Computed values

Task: estimate the HSE06 on r2SCAN geometries result for a Zn atom (bonded to 4 O; 3.67 Å from the defect) at an O vacancy holding two H (charge +2; as one H on metal and a hydroxyl; the missing O was bonded to 3 In and 1 Zn; nearest metals In at 2.0 Å, Zn at 2.3 Å, In at 2.4 Å, In at 2.8 Å and Zn at 2.8 Å) in amorphous In-Ga-Zn oxide (In:Ga:Zn = 2:1:3) (remark: such values missed their lab check; a learned potential made the glass; the sign means little, as η is near 1).
Answer: ⁶⁷Zn quadrupole coupling constant (C_Q) -20.2 MHz

Q: What does r2SCAN+rVV10 give for the etch step (*Si)(*SiH)2SiH → the surface without it + SiH2(g) (SiH2 leaving, with its neighbour's H) on Si(110) surface with each topmost Si atom bonded to one H atom (periodic slab with a lateral area of 1.25 nm²) (remark: its k-points omit Γ, so the gap may be too wide)?
A: The vacuum-aligned HOMO level of the starting slab is -5.31 eV and the slab LUMO energy vs. vacuum before the reaction step is -3.23 eV.

Q: What does r2SCAN give for a Ga atom (bonded to 4 O; 3.25 Å from the defect) at an O vacancy holding one H (charge -1; as H on metal; the missing O was bonded to 1 In and 2 Ga; nearest metals Ga at 1.7 Å, In at 1.8 Å, Ga at 2.2 Å, Ga at 3.2 Å and Ga at 3.3 Å) in amorphous oxide of In and Ga in the atomic ratio 1:5 (remark: not checked against measurements; a learned potential made the glass; metals trap two of the electrons, and in HSE06 such forms are almost never as stable as charge +1; without the cell's charged background, about 0.2 eV higher per unit of positive charge; with the core hole its sign may differ)?
A: The Ga 1s XPS binding energy shift (initial-state approximation) referenced to the mean of all Ga sites in the defect-free film is -0.12 eV and the Ga 1s binding energy shift without final-state effects, relative to the same atom in the absence of the defect is -0.01 eV.

Task: estimate the r2SCAN result for an O atom (bonded to 1 In and 3 Zn; 2.90 Å from the defect) at interstitial H (charge +1; as a hydroxyl; nearest metals Zn at 2.5 Å, Zn at 2.6 Å, Zn at 2.6 Å, Zn at 2.7 Å and Zn at 2.9 Å) in amorphous In-Zn oxide (In:Zn = 1:2) (remark: not checked against measurements; a learned potential made the glass; without the cell's charged background, about 0.2 eV higher per unit of positive charge; with the core hole its sign may differ).
Answer: O 1s XPS binding energy shift (initial-state approximation) referenced to the mean of all O sites in the defect-free film -0.05 eV and O 1s binding energy shift without final-state effects, relative to the same atom in the absence of the defect 0.06 eV

Task: estimate the LAK on r2SCAN geometries result for an O atom (bonded to 3 In and 1 Ga; 2.82 Å from the defect) at an O vacancy with one H 3.2 Å away (charge -1; as H on metal; the missing O was bonded to 2 In, 1 Ga and 1 Zn; the metals nearest to the vacant site are Ga at 1.5 Å, In at 1.9 Å, In at 2.1 Å, Ga at 3.7 Å and In at 3.8 Å) in amorphous phase of In-Ga-Zn-O with 4:1:1 cation stoichiometry (remark: such values missed their lab check; a learned potential made the glass; it may ionize in a larger cell; metals trap two of the electrons, and in HSE06 such forms are almost never as stable as charge +1; includes a lasting rearrangement of the glass).
Answer: ¹⁷O quadrupole coupling constant (C_Q) -2.32 MHz

Q: What does LAK on r2SCAN geometries give for an O atom (neighbours In at 2.08 Å (which has 6 O), In at 2.09 Å (6 O), In at 2.19 Å (6 O); 2.63 Å from the defect) at interstitial H (charge -1; as H on metal; nearest metals In at 1.8 Å, Ga at 2.1 Å, In at 2.7 Å, In at 2.9 Å and In at 3.3 Å) in amorphous oxide of In and Ga in the atomic ratio 3:1 (remark: such values missed their lab check; a learned potential made the glass; usually not the lowest form at this charge)?
A: The ¹⁷O quadrupole coupling constant (C_Q) is -3.49 MHz and the asymmetry parameter η of the electric field gradient tensor is 0.62.

Task: estimate the transition-state theory on RPBE with r2SCAN+rVV10's prefactor result for a H adatom on Al(110) (remark: the same calculation in r2SCAN+rVV10 missed its lab check on barriers).
Answer: surface-diffusion hop rate per path, second-lowest-barrier direction, 25 °C 7.7e+06 s⁻¹, surface-diffusion hop rate per path, second-lowest-barrier direction, 100 °C 1.3e+08 s⁻¹, surface-diffusion hop rate per path, second-lowest-barrier direction, 250 °C 3.1e+09 s⁻¹ and surface-diffusion hop rate per path, second-lowest-barrier direction, 400 °C 1.8e+10 s⁻¹

Task: estimate the PBEsol ΔSCF on r2SCAN geometries result for a Sn–As defect pair (Sn_Ge–As_Ge) in diamond-cubic Ge (at the measured lattice, charge +1, atom: Ge with 3 Ge at 2.45 to 2.46 Å and 1 As at 2.48 Å, 2.5 Å from the defect) (remark: such values missed their lab check; one k-point can split like atoms by about 0.3 eV).
Answer: Ge 2p BE shift vs. pristine crystal 0.49 eV

Task: estimate the r2SCAN+rVV10 on r2SCAN geometries result for cleavage on the (310) plane of C in Fd-3m (each fracture surface keeps part of the same atomic plane) (remark: not checked against measurements).
Answer: ideal work of separation to form two surfaces relaxed with (1×1) periodicity 12.73 J/m²

Q: What does r2SCAN+rVV10//rev-vdW-DF2 give for the reaction Ir(Cp)* + O* → Ir* + cyclo[CH(O)CHCHCHCH]* on Ir(100) (remark: this method puts whole depositions too far uphill)?
A: The surface reaction energy ΔE, each adsorbate in its own cell is 0.61 eV.

Q: What does RPBE on r2SCAN+rVV10 geometries give for a short-circuited W(110)/HfO2(001)/W(110) capacitor with a polar Pca2_1 film (8 cation planes thick, bcc W strained to fit the film, abrupt single-domain model, polarization counted from cubic fluorite, with 1/2 H added for each outermost cation at its top interface, polarized toward the top interface) (remark: not checked against measurements)?
A: The electric field across the film thickness (negative when opposing the polarisation) is 1.8 MV/cm.

Q: What does G0W0@ωB97X-D3(BJ)//ωB97X-D3(BJ) give for gaseous GeCl3(OMe) (name: trichloro(methoxy)germane)?
A: The binding energy of occupied level 1 counted down from the HOMO, degenerate levels counted once is 11.5 eV, the binding energy of occupied level 2 counted down from the HOMO, degenerate levels counted once is 12.1 eV, the binding energy of occupied level 3 counted down from the HOMO, degenerate levels counted once is 12.1 eV, the binding energy of occupied level 4 counted down from the HOMO, degenerate levels counted once is 12.3 eV, the binding energy of occupied level 5 counted down from the HOMO, degenerate levels counted once is 12.8 eV and the binding energy of occupied level 6 counted down from the HOMO, degenerate levels counted once is 13.2 eV.

Q: What does r2SCAN on HSE06 geometries give for a Sc dopant on a Sn site in tetragonal rutile SnO2 (charge +1, spin 1, about C2v symmetry, nucleus: O with 2 Sn at 2.06 Å and 1 Sc at 2.08 Å, 2.9 Å from the atom with the most spin, mean of 2 alike) (remark: in a test radical the isotropic part was over 25% off the all-electron value)?
A: The isotropic hyperfine parameter a for ¹⁷O is -4.99 MHz and the anisotropic ¹⁷O hyperfine coupling constant b (A∥ = a + 2b) is -4.16 MHz.

Task: estimate the r2SCAN+rVV10 result for an unsupported (-111) nanosheet comprising 6 cationic layers of m-HfO2 (P21/c) (bare, defects per 44 Å²: 1 Mg on Hf and 1 V_O, dopant position: cation layer 2 (surface = 1)) (remark: not checked against measurements; includes a move of the O vacancy to the surface; the k-mesh can miss a band edge).
Answer: ionisation potential of the dopant-side surface 6.09 eV, electron affinity (EA) at the face closest to the dopants 2.05 eV and E_vac − E_CBM at the far surface 2.81 eV

Q: What does r2SCAN give for a Te–Be defect pair (Te_As–Be_Al) in zinc blende AlAs in F-43m (most favourable atomic arrangement for each defect charge) (remark: not checked against measurements)?
A: The P_min (q = 0), lowest principal value of the elastic dipole tensor P_ij (P > 0 for expansion) is -0.2 eV, the intermediate eigenvalue of the elastic dipole tensor in charge state 0 (positive for lattice expansion) is -0.2 eV and the highest principal component of the elastic dipole tensor, P_max (charge state 0, positive for expansion of the host) is 0.4 eV.

Q: What does optB88-vdW//rev-vdW-DF2 give for CH3 on CoSi(100) with mixed Co/Si termination and a Me-amd precoverage of 3.2 per nm² (1.56 nm² cell, Me-amd: N,N'-dimethylacetamidinate) (remark: the same calculation in rev-vdW-DF2 missed its lab check on clean surfaces; the layer has a lower arrangement that the search missed)?
A: The adsorption energy (negative values indicate binding) is -2.03 eV.

Q: What does DD-PBE0 on HSE06 geometries give for a Ti–Be defect pair (Ti_Al–Be_Al) in w-AlN (charge -1, spin 1/2, about Cs symmetry, nucleus: Al with 4 N at 1.85 to 1.92 Å, 3.07 Å from the atom with the most spin, mean of 2 alike) (remark: the isotropic part lacks core polarization)?
A: The isotropic ²⁷Al HFCC is 4.44 MHz and the b(²⁷Al) = (A_∥ − A_iso)/2 is 0.93 MHz.

Q: What does optB88-vdW on rev-vdW-DF2 geometries give for an ordered monolayer of the alkyne C10H18 (R-C≡CH → RCC* + ½ H2, R = octyl) on bare Rh(111) substrate (2-molecule cell, 4.6 molecules/nm²) (remark: this kind of calculation missed its lab check; such changes were mostly too negative; noisy by about 0.05 eV)?
A: The work function shift relative to the uncoated surface is -1.42 eV.

Task: estimate the LDA on r2SCAN+rVV10 geometries result for a short-circuited Mo(110)/Hf0.5Zr0.5O2(001)/Mo(110) capacitor with a polar Pca2_1 film (8 cation planes thick, ordered alloy, bcc Mo strained to fit the film, abrupt single-domain model, polarization counted from cubic fluorite, with Sc in place of all the outermost cations and 1/2 O removed for each outermost cation at its top interface, at the bottom electrode) (remark: the same calculation in r2SCAN+rVV10 missed its lab check; includes any change in the interface's bonding).
Answer: change in electron Schottky barrier height on polarization reversal (P away from minus toward the electrode) 0.00 eV

Task: estimate the r2SCAN result for an O atom (bonded to 4 Zn; 3.26 Å from the defect) at an O vacancy holding one H (charge +1; as H on metal; the missing O was bonded to 1 Ga and 3 Zn; nearest metals Zn at 1.8 Å, Zn at 1.8 Å, Zn at 2.7 Å, Zn at 2.9 Å and Ga at 2.9 Å) in amorphous phase of In-Ga-Zn-O with 1:3:6 cation stoichiometry (remark: not checked against measurements; a learned potential made the glass; includes a lasting rearrangement of the glass; without the cell's charged background, about 0.2 eV higher per unit of positive charge; with the core hole its sign may differ).
Answer: O 1s XPS binding energy shift (initial-state approximation) referenced to the mean of all O sites in the defect-free film 0.07 eV and O 1s binding energy shift without final-state effects, relative to the same atom in the absence of the defect 0.06 eV

Q: What does HSE06 on r2SCAN geometries give for Cl on S's site at the S core of the 30° Shockley partial in ZnS in F-43m (Burgers vector 1/6⟨112⟩, line along ⟨110⟩, glide plane (111), core structure: glide set, unreconstructed, one defect per 15.2 Å of line) (remark: the same calculation in r2SCAN missed its lab check in Si; includes the potential of a charged line, which depends on the cell)?
A: The binding energy to the dislocation (positive = attractive) at a Fermi level 1.42 eV above the VBM is 1.44 eV and the binding energy to the dislocation (positive = attractive) at a Fermi level 3.14 eV above the VBM is 1.44 eV.

Task: estimate the HSE06 result for a Ta–Sr defect pair (Ta_Hf–Sr_Hf) in HfO2 in Pca21 (charge 0, spin 1/2, about C1 symmetry, nucleus: Ta with 7 O at 1.85 to 2.27 Å, part of the defect, 3.71 Å from the atom with the most spin) (remark: transition-metal guests' couplings missed their lab check; this charge is never the stable one; the PAW potential made test molecules' isotropic parts too large; the electron may be partly the host's own; the isotropic part lacks core polarization; in a test radical the isotropic part was over 25% off the all-electron value).
Answer: ¹⁸¹Ta isotropic hyperfine constant a -0.36 MHz

Q: What does DD-RSH-CAM give for Cd on Al's site in zinc-blende AlP in F-43m (remark: this charge state isn't settled)?
A: The nearest-neighbour distance d_NN of Cd (neighbour: P), charge 0 is 2.49 Å and the magnitude of the Cd displacement from its lattice site for defect charge 0 is 0.07 Å.

Task: estimate the RPBE on rescaled rev-vdW-DF2 geometries result for in-diffusion of B at ferromagnetic Ni(111) (2.1 B atoms/nm², from the lowest-energy site within 2.15 Å below the surface to the lowest-energy site at a depth of 2.15–4.3 Å) (remark: not checked against measurements).
Answer: ZPE-uncorrected overall barrier 1.69 eV